First-principles data

CaY2Te4 (space group P2/m) / r2SCAN shifted to the HSE06 gap with spin–orbit coupling / calculated absorption onset relative to the band gap: 1.30 eV / direct absorption edge (α = 10 μm⁻¹): 2.42 eV / α_direct at λ = 589 nm: 0.13 per μm / ideal solar cell efficiency for a 0.5 μm thick absorber with direct absorption only: 6.9 %